DFT results

Task: estimate the HSE06 result for In$_3$S (space group R$\bar{3}$m, #166) (with the lattice vectors of In$_3$Se).
Answer: computed band gap 0.00 eV

Q: What does DD-r2SCANH give for Cd4SnS5 (space group Imm2)?
A: The computed band gap is 2.35 eV.

Task: estimate the r2SCAN result for CoGa2Al6 (space group P-62m).
Answer: computed band gap 0.00 eV

Q: What does PBEsol give for ScAlN$_2$ (space group P$\bar{4}$m2, #115) (+2% (110) biaxial strain)?
A: The computed band gap is 2.15 eV.